We ran HSE06 on Na₂CdSnTe₄ [I4̄2m, no. 121] and found that its calculated band gap is 1.01 eV. When LiGeBr₃ [R3̄, no. 148] is calculated with GGA-PBEsol, the pressure derivative of the average refractive index (dn/dP) is 61.13 10⁻³ per GPa, the largest stress-optical coefficient is 61.31 per TPa, the maximum acousto-optic figure of merit M_2 for longitudinal waves is 128 10⁻¹⁵ s³/kg and the maximum n⁷p²/(ρv) for Brillouin scattering is 2113.5 10⁻⁹ m² s/kg. We ran r²SCAN on Ba2ZnSi [P63/mmc] and found that its V/N is 37.4 Å³ per atom. When CaSmNiO4 [I4mm] is calculated with r²SCAN (remark: 4f levels left out), the calculated band gap is 0.00 eV.